Simulation summary

r2SCAN run on tetragonal V3PdAu [I4mm] finished: electron occupation of the 3d subshell per vanadium atom = 3.9, occupied V 3d band center relative to the Fermi level = -1.84 eV, electron occupation of the 4d subshell per palladium atom = 9.3, occupied Pd 4d band center relative to the Fermi level = -3.38 eV, electron occupation of the 5d subshell per gold atom = 9.6, occupied Au 5d band center relative to the Fermi level = -5.03 eV
r2SCAN run on orthorhombic CaLuCuSeS2 [Cmcm] finished: main component Vzz of the EFG tensor at Se = -5.88 ×10²¹ V/m², ηQ(Se) = 0.12, main component Vzz of the EFG tensor at S = 3.52 ×10²¹ V/m², ηQ(S) = 0.25, magnitude of the S quadrupole coupling constant = 5.91 MHz, max. NQR freq. (S) = 2.99 MHz
r2SCAN+rVV10 run on triclinic C10H14Cl6N4Sn [P-1] finished: calculated smallest direct band-gap energy Eg,dir = 2.74 eV, calculated E_gap with SO coupling = 2.71 eV
r2SCAN run on cubic AuRh2Se4 [Fd-3m] finished: calculated E_gap with SO coupling = 0.00 eV
r2SCAN+rVV10 run on rhombohedral K4La3ScS8 [R-3m] finished: me* (∥ ab) = 0.66 m₀, conduction-band effective mass along c = 1.2 m₀
r2SCAN run on monoclinic Ca2MgCu2 [C2/c] finished: average Bader charge of Ca = 1.30 e, average Bader charge of Mg = 0.82 e, average Bader charge of Cu = -1.71 e
r2SCAN run on tetragonal Y2AuGa8 [P4/mmm] finished: electronic DOS at the Fermi energy = 0.34 per eV per atom
r2SCAN run on tetragonal Ni2CuAl [I4/mmm] finished: ε2^inter(0.5 eV) = 34, ε2^inter(0.75 eV) = 25, ε2^inter(1 eV) = 26, ε2^inter(1.25 eV) = 25, ε2^inter(1.5 eV) = 23, ε2^inter(2 eV) = 14
r2SCAN run on orthorhombic dirubidium acetylide (Rb2C2) [Pnma] finished: Pugh's ratio B/G = 2.50, longitudinal wave velocity = 3.18 km s⁻¹, shear sound velocity = 1.62 km s⁻¹, Debye-averaged speed of sound = 1.82 km s⁻¹, Debye temperature (ΘD) = 180 K, κL,min = 0.40 W/m·K
r2SCAN run on cubic HfNb15 [Pm-3m] finished: Fermi-level density of states g(EF) in the presence of SOC = 1.47 per eV per atom, cohesive energy with SOC = 6.31 eV/atom
r2SCAN run on cubic RhZn7 [Fm-3m] finished: K0 = 124 GPa
r2SCAN+rVV10 shifted to the HSE06 gap run on triclinic C26H30Co2N16O6 [P-1] finished: refractive index n for 589 nm light polarised at 47° to the c axis = 1.84, refractive index n at 20° from [100] (λ = 589 nm) = 1.89, principal refractive index at 589 nm (16° from b) = 2.41